Crystal  Symmetry  System  Theory  Remark  Result
monoclinic ordered Sr0.5Ca0.5ZrAl4  Cm  neutral Al on the Zr site (Al_Zr) (next to 12 Al, 1 Sr and 3 Zr), 36-atom cell  DFT-LDA  -  density of states within about 0.4 eV of the Fermi level 0.479 states/eV per atom
orthorhombic ordered AlTa0.25Nb0.75O4  Immm  -  DFT (r2SCAN)  -  lattice constant a 6.380 Å; lattice constant b 6.491 Å; lattice constant c 11.95 Å
tetragonal Rb3BrI2  P4/mmm  -  vdW-DF-C09  -  theoretical smallest direct gap 3.714 eV
(11-20) hexagonal intermetallic TaAl surface  P-6m2  4.4 Å film  DFT (r2SCAN)  -  work function 3.87 eV
antifluorite potassium telluride  -  -  HSEsol  -  theoretical band gap 2.83 eV
InGa  Pm-3m  (110) surface, 15.0 Å film  DFT (PBEsol)  doubtful  density of states within about 0.2 eV of the Fermi level 0.393 states/eV per atom
tetragonal Ba4Sn2TiRuO12  I4/mmm  -  MACE-MPA-0 (machine-learned potential)  -  formation energy -2.43 eV/atom
hafnon (hafnium silicate)  -  Nb on the Hf site (Nb_Hf), 1 in 6  revPBE  -  net spin moment of the cell 1 μB; largest spin moment on one atom 0.755 μB
orthorhombic NbPdSi (niobium palladium silicide)  Pnma  -  DFT-LDA  -  theoretical band gap 0.00 eV
(0 1 0) monoclinic ordered In0.6Al0.4P0.8Sb0.2 surface  Cm  6.2 Å film  SCAN  doubtful: it includes the strain energy of another functional's geometry  surface energy 0.76 J/m2
silver subfluoride (Ag2F)  -  neutral Ag self-interstitial (Ag_i), 27-atom cell, Ag-rich  DFT (PBEsol)  -  formation energy 2.86 eV
CdMgZn2S3Se  Cm  -  DFT (r2SCAN)  -  hole mass (harmonic mean over directions) 0.481 m_e; energy of mixing from CdZn3S3Se and CdMg3S3Se in the R3m structure 5.567 meV/atom
InGaS2  P63mc  sheet, 2 layers  DFT-LDA  doubtful  electron affinity 5.18 eV
(0 0 1) anti-rutile dititanium nitride surface  -  6.1 Å film  PET-OMat-S (machine-learned potential)  -  surface energy 2.54 J/m2
HfZrSnSeS5  -  2D slab  DFT (PBEsol)  -  electron affinity 5.49 eV
monoclinic ordered Sc0.5Al0.5N  C2/m  neutral N vacancy (V_N) (next to 2 Al and 4 Sc), 24-atom cell, from the pure elements  PET-OMAD-S (machine-learned potential)  -  formation energy 3.80 eV